Task: estimate the DFT-PBEsol result for monoclinic Sc4YN5 (space group C2/m, no. 12).
Answer: lattice parameter a 5.574 Å, unit-cell edge length b 3.220 Å, c-axis lattice parameter 13.27 Å, density ρ 4.771 g cm⁻³, mean nearest-neighbor separation 2.266 Å and mean Y–neighbor distance (6 nearest neighbors) 2.355 Å

Q: What does DFT-r2SCAN give for In substituting for Au in B2 AuZn (space group Pm-3m) (12.5% In)?
A: The lattice parameter a is 3.178 Å, the mean dopant-site bond length (CN = 8) is 2.843 Å and the relative change in volume per atom is 2.559 %.

Task: estimate the DFT-PBE result for rhombohedral Pb2SeTe (space group R-3m, no. 166).
Answer: lattice parameter a 4.515 Å, c-axis lattice parameter 22.12 Å, density ρ 7.923 g cm⁻³, mean nearest-neighbor separation 3.160 Å and closest atom–atom distance 3.126 Å

Task: estimate the rev-vdW-DF2 result for the P(Te) defect (next to 3 Sc) in trigonal Sc2Ge2Te5 (space group P-3m1, no. 164) (1 in 20).
Answer: lattice parameter a 4.149 Å, mean dopant-site bond length (CN = 3) 2.495 Å and relative change in volume per atom -1.389 %

Task: estimate the DFT-PBEsol result for Co substituting for Ag in AgIn3 (space group P63/mmc) (1 in 6).
Answer: lattice parameter a 8.833 Å, c-axis lattice parameter 3.009 Å, mean dopant-site bond length (CN = 8) 2.757 Å and relative change in volume per atom -2.389 %

Q: What does DFT-PBEsol give for orthorhombic NaLiMn2O4 (space group Pmm2, no. 25)?
A: The lattice parameter a is 2.829 Å, the unit-cell edge length b is 4.740 Å and the c-axis lattice parameter is 6.040 Å.

Task: estimate the DFT-r2SCAN result for Fe substituting for Ir in CsCl-type IrGa (space group Pm-3m) (1 in 16).
Answer: lattice parameter a 3.022 Å, mean dopant-site bond length (CN = 8) 2.537 Å and relative change in volume per atom -0.779 %

Task: estimate the DFT-PBEsol result for the Sb(Sn) defect (site 1 of 3) in trigonal SnSiC2 (space group P3m1, no. 156) (1 in 9).
Answer: lattice parameter a 3.317 Å, c-axis lattice parameter 16.41 Å, mean dopant-site bond length (CN = 4) 2.079 Å and relative change in volume per atom -0.379 %

Q: What does PBE+D3(BJ) give for trigonal Mo2SSe3 (space group P3m1, no. 156)?
A: The lattice parameter a is 3.245 Å and the c-axis lattice parameter is 12.57 Å.

Q: What does PBE+D3(BJ) give for trigonal HfSSe (space group P3m1, no. 156)?
A: The lattice parameter a is 3.659 Å and the c-axis lattice parameter is 23.67 Å.

Q: What does DFT-PBE give for Cu3Au-type MnPt3?
A: The lattice parameter a is 3.926 Å.
When MnPt3 (Pm-3m) is measured, a = 3.89 Å (Cu3Au type, X-ray diffraction).

Q: What does DFT-PBE give for the S(P) defect (site 1 of 2) in rhombohedral Ga2PSb (space group R3m, no. 160) (12.5% S)?
A: The lattice parameter a is 4.180 Å, the c-axis lattice parameter is 40.63 Å, the mean dopant-site bond length (CN = 4) is 2.570 Å and the relative change in volume per atom is 1.292 %.

Q: What does DFT-PBE give for NaSr3BiO6 (space group R-3c)?
A: The lattice parameter a is 10.07 Å, the c-axis lattice parameter is 11.88 Å, the density ρ is 5.642 g cm⁻³, the mean nearest-neighbor separation is 2.268 Å and the mean Bi–neighbor distance (6 nearest neighbors) is 2.137 Å.

Task: estimate the DFT-PBE result for the Ti(Nb) defect in rhombohedral HfNbCN (space group R3m, no. 160) (1 in 7).
Answer: lattice parameter a 3.186 Å, c-axis lattice parameter 15.69 Å, mean dopant-site bond length (CN = 6) 2.221 Å and relative change in volume per atom -0.592 %

Task: estimate the DFT-PBEsol result for monoclinic SnSiGe2 (space group Cm, no. 8).
Answer: lattice parameter a 13.62 Å, unit-cell edge length b 4.116 Å, c-axis lattice parameter 11.69 Å, density ρ 4.905 g cm⁻³, mean nearest-neighbor separation 2.480 Å and ∠(a, c) of the conventional cell 115.1 deg

Q: What does DFT-PBE give for BaCaAl8 (space group Cmmm)?
A: The lattice parameter a is 6.306 Å, the unit-cell edge length b is 11.30 Å, the c-axis lattice parameter is 6.329 Å, the density ρ is 2.895 g cm⁻³, the mean nearest-neighbor separation is 2.810 Å and the mean Al–neighbor distance (4 nearest neighbors) is 2.688 Å.